Calculations on Mg2CaHgS4 (space group R3m) with GGA-PBE yield a density of 4.282 g/cm³, a mean distance to the nearest neighbour of 2.701 Å, a lattice constant a of 3.862 Å, a lattice constant c of 37.60 Å and a mean distance from the S site to its first shell of neighbours of 2.719 Å.